Computed values

GaAl$_2$N$_3$ (Cc) was studied in DFT-r2SCAN, where its highest phonon frequency ω$_{max}$ equals 866 1/cm, its highest LO phonon frequency at Γ equals 866 1/cm, its mean vibrational frequency equals 495 1/cm, its Debye temperature θ$_D$ from the average phonon frequency equals 950 K, its largest phonon band gap equals 49 1/cm and its zero-point energy equals 92.1 meV/atom.
Within DFT-r2SCAN, NaCl-type LuN (remark: may be too low, without LO-TO splitting) is found to have a highest phonon frequency ω$_{max}$ of 623 1/cm.
Within DFT-r2SCAN, Zn$_4$Se$_3$S (P$\bar{4}$3m) is found to have a highest phonon frequency ω$_{max}$ of 308 1/cm, a highest LO phonon frequency at Γ of 305 1/cm, a mean vibrational frequency of 168 1/cm, a Debye temperature θ$_D$ from the average phonon frequency of 322 K, a largest phonon band gap of 41 1/cm and a zero-point energy of 31.2 meV/atom.
Within DFT-r2SCAN, Li3VO4 (Pnma) is found to have a highest phonon frequency ω$_{max}$ of 954 1/cm, a highest LO phonon frequency at Γ of 954 1/cm, a mean vibrational frequency of 426 1/cm, a Debye temperature θ$_D$ from the average phonon frequency of 818 K, a largest phonon band gap of 210 1/cm and a zero-point energy of 79.3 meV/atom.
C$_5$H$_6$AgClN$_2$O$_4$ (P$\bar{1}$) was studied in r2SCAN+rVV10, where its highest phonon frequency ω$_{max}$ equals 3513 1/cm, its highest LO phonon frequency at Γ equals 3513 1/cm, its mean vibrational frequency equals 973 1/cm, its Debye temperature θ$_D$ from the average phonon frequency equals 1867 K, its largest phonon band gap equals 1513 1/cm and its zero-point energy equals 181.0 meV/atom.
HgZnO$_2$ (I$\bar{4}$2d) was studied in DFT-r2SCAN (remark: has imaginary modes; may be too low, without LO-TO splitting), where its highest phonon frequency ω$_{max}$ equals 533 1/cm.
Within DFT-r2SCAN, Ca$_6$Co(CN$_2$)$_2$N$_3$ (P2$_1$2$_1$2) is found to have a highest phonon frequency ω$_{max}$ of 2094 1/cm, a highest LO phonon frequency at Γ of 2094 1/cm, a mean vibrational frequency of 411 1/cm, a Debye temperature θ$_D$ from the average phonon frequency of 789 K, a largest phonon band gap of 736 1/cm and a zero-point energy of 76.5 meV/atom.
LaCuAl$_3$ (I4mm) was studied in DFT-r2SCAN, where its highest phonon frequency ω$_{max}$ equals 336 1/cm, its mean vibrational frequency equals 202 1/cm, its Debye temperature θ$_D$ from the average phonon frequency equals 387 K, its largest phonon band gap equals 20 1/cm, its zero-point energy equals 37.5 meV/atom and its specific heat at constant volume at 298 K equals 0.403 J g⁻¹ K⁻¹.
Within r2SCAN+rVV10, La$_2$TeI$_2$ (R$\bar{3}$m) (remark: may be too low, without LO-TO splitting) is found to have a highest phonon frequency ω$_{max}$ of 167 1/cm.
Within DFT-r2SCAN, Ba$_3$RuO$_7$ (P4/mbm) (remark: has imaginary modes; may be too low, without LO-TO splitting) is found to have a highest phonon frequency ω$_{max}$ of 735 1/cm.
BaMgF$_4$ (Cmc2$_1$) was studied in DFT-r2SCAN, where its highest phonon frequency ω$_{max}$ equals 569 1/cm, its highest LO phonon frequency at Γ equals 569 1/cm, its mean vibrational frequency equals 252 1/cm, its Debye temperature θ$_D$ from the average phonon frequency equals 484 K, its largest phonon band gap equals 11 1/cm and its zero-point energy equals 46.9 meV/atom. As measured, BaMgF4 (Cmc21) has a Debye temperature of 367.4 K (orthorhombic, 293 K, from elastic constants, Hill average of measured single-crystal constants, ultrasonic pulse).
Within r2SCAN+rVV10, Cs$_2$PdAs$_2$ (Cmcm) is found to have a highest phonon frequency ω$_{max}$ of 291 1/cm, a mean vibrational frequency of 103 1/cm, a Debye temperature θ$_D$ from the average phonon frequency of 198 K, a largest phonon band gap of 47 1/cm, a zero-point energy of 19.2 meV/atom and a specific heat at constant volume at 298 K of 0.232 J g⁻¹ K⁻¹.
Within DFT-r2SCAN, Ca$_{10}$(PO$_4$)$_6$Te (P$\bar{3}$) is found to have a highest phonon frequency ω$_{max}$ of 1140 1/cm, a highest LO phonon frequency at Γ of 1140 1/cm, a mean vibrational frequency of 433 1/cm, a Debye temperature θ$_D$ from the average phonon frequency of 831 K, a largest phonon band gap of 329 1/cm and a zero-point energy of 80.6 meV/atom.
Ti$_3$TaC$_4$ (Pm$\bar{3}$m) was studied in DFT-r2SCAN, where its highest phonon frequency ω$_{max}$ equals 838 1/cm, its mean vibrational frequency equals 429 1/cm, its Debye temperature θ$_D$ from the average phonon frequency equals 823 K, its largest phonon band gap equals 74 1/cm, its zero-point energy equals 79.7 meV/atom and its specific heat at constant volume at 298 K equals 0.373 J g⁻¹ K⁻¹.
Li$_4$Sr$_3$Si$_2$N$_6$ (C2/m) was studied in DFT-r2SCAN, where its highest phonon frequency ω$_{max}$ equals 913 1/cm, its highest LO phonon frequency at Γ equals 913 1/cm, its mean vibrational frequency equals 402 1/cm, its Debye temperature θ$_D$ from the average phonon frequency equals 771 K, its largest phonon band gap equals 18 1/cm and its zero-point energy equals 74.7 meV/atom.
Within DFT-r2SCAN, NaCu$_2$(SeO$_4$)$_2$(OH)$_2$ (C2/m) is found to have a highest phonon frequency ω$_{max}$ of 3486 1/cm, a highest LO phonon frequency at Γ of 3486 1/cm, a mean vibrational frequency of 534 1/cm, a Debye temperature θ$_D$ from the average phonon frequency of 1024 K, a largest phonon band gap of 2306 1/cm and a zero-point energy of 99.2 meV/atom.